1. P63/mmc Tc(0001) on Fm-3m Fe3Al(111): r2SCAN+rVV10 work of separation W_sep 4.17 J/m2, shortest interatomic distance across the interface 2.37 Å, contact potential across the interface 1.07 eV
2. BaCu2Se2(001) (Pnma)/Ba3P14(10-1) (P2_1/c) junction: r2SCAN+rVV10 work of separation W_sep 0.85 J/m2, shortest interatomic distance across the interface 2.18 Å, interface dipole potential 0.99 eV
3. SrZn2P2(10-11) (P-3m1)/germanium nitride (10-10) (P31c) junction: r2SCAN+rVV10 work of separation W_sep 1.66 J/m2, shortest interatomic distance across the interface 1.89 Å, interface dipole potential -0.88 eV
4. Zr9S2(001) (I4_1/amd)/magnesium sulfide (100) (Fm-3m) junction: r2SCAN+rVV10 (remark: this method failed a lab check: work of separation) work of separation W_sep 1.48 J/m2
5. lanthanum disilicate (001) (P2_1/c)/titanium dioxide (101) (P4_2/mnm) junction: r2SCAN+rVV10 work of separation W_sep 1.65 J/m2, shortest interatomic distance across the interface 1.95 Å, interface dipole potential -1.03 eV
6. Cu2ZnSiTe4(110) (I-42m)/Ca3SnO(110) (Pm-3m) junction: r2SCAN+rVV10 work of separation W_sep 1.26 J/m2, shortest interatomic distance across the interface 2.50 Å, interface dipole potential 2.80 eV
7. scandium trialuminide (110) (Pm-3m)/magnesium aluminate (110) (Fd-3m) junction: r2SCAN+rVV10 (remark: this method failed a lab check: work of separation) work of separation W_sep 1.63 J/m2
8. P-421m BaS3(101) on P-6m2 InSe(0001): r2SCAN+rVV10 work of separation W_sep 0.28 J/m2, shortest interatomic distance across the interface 3.29 Å, interface dipole potential -0.14 eV
9. Cs2Se3(010) (Cmc2_1)/beryllium telluride (100) (F-43m) junction: r2SCAN+rVV10 work of separation W_sep 0.64 J/m2, shortest interatomic distance across the interface 2.11 Å, interface dipole potential -2.46 eV
10. silver indium sulfide (101) (I-42d)/silver aluminum selenide (101) (I-42d) junction: r2SCAN+rVV10 ideal work of separation 1.16 J/m2, shortest interatomic distance across the interface 2.25 Å, interface dipole energy -0.20 eV
11. copper(111) on cobalt disilicide (111) (fluorite structure): r2SCAN+rVV10 work of separation W_sep 3.27 J/m2, W_adh (upper limit 2 × metal surface energy) 3.27 J/m2, wetting angle θ 40 deg, metal–substrate distance 1.90 Å
12. Co2FeAl(100) (Fm-3m)/BaHfN2(001) (P4/nmm) junction: r2SCAN+rVV10 (remark: this method failed a lab check: work of separation) work of separation W_sep 1.62 J/m2